Computed values

We ran PBEsol on r2SCAN geometries on vacancy-assisted Os migration in CoSi2 in Fm-3m (Co-site substitutional–vacancy pair, vacancy also on the Co site) (remark: not checked against measurements; the host rearranges differently round the pair and the lone vacancy) and found that its binding energy of the solute–vacancy pair (positive values mean binding) is 0.15 eV.
We ran DFT (r2SCAN) on vacancy-assisted Ru migration in ScAl in Pm-3m (initial configuration Ru on Sc site plus V(Sc), ground-state pair has Ru shifted to the Al site) (remark: not checked against measurements; may not be converged with the cell's size; the host rearranges differently round the pair and the lone vacancy) and found that its binding energy of the solute–vacancy pair (positive values mean binding) is 0.24 eV.
When vacancy-assisted La migration in MoP in P-6m2 (Mo-site substitutional–vacancy pair, vacancy also on the Mo site) is calculated with RPBE on r2SCAN geometries (remark: not checked against measurements; a structure wasn't relaxed in its final electronic state), the binding energy of the solute–vacancy pair (positive values mean binding) is 0.52 eV.
When vacancy-assisted Zr migration in W2C in P-31m (W-site substitutional–vacancy pair, vacancy also on the W site) is calculated with PBEsol on r2SCAN geometries (remark: not checked against measurements), the binding energy of the solute–vacancy pair (positive values mean binding) is 0.08 eV.
We ran PBEsol on r2SCAN geometries on Sc migration by the vacancy mechanism in Ni2Al3 in P-3m1 (starting from Sc on Ni's site and a vacancy of Ni, whose lowest pair has Sc moved to Al's site) (remark: not checked against measurements; may not be converged with the cell's size; the host rearranges differently round the pair and the lone vacancy) and found that its binding energy of the solute–vacancy pair (positive values mean binding) is 1.48 eV.
When Pt migration by the vacancy mechanism in Pd2Si in P-62m (on Pd's site, paired with a vacancy of Pd) is calculated with PBEsol on r2SCAN geometries (remark: not checked against measurements), the binding energy of the solute–vacancy pair (positive values mean binding) is 0.11 eV.
We ran optB86b-vdW on r2SCAN geometries on Ir migration by the vacancy mechanism in Ru2Al3 in I4/mmm (on Al's site, paired with a vacancy of Al) (remark: not checked against measurements; the host rearranges differently round the pair and the lone vacancy; in the lowest pair an atom of Ru has filled the Al vacancy and left its own site empty) and found that its binding energy of the solute–vacancy pair (positive values mean binding) is 0.75 eV.
When vacancy-assisted Cu migration in NiSi2 in Fm-3m (Si-site substitutional–vacancy pair, vacancy also on the Si site) is calculated with RPBE on r2SCAN geometries (remark: not checked against measurements), the binding energy of the solute–vacancy pair (positive values mean binding) is -0.25 eV.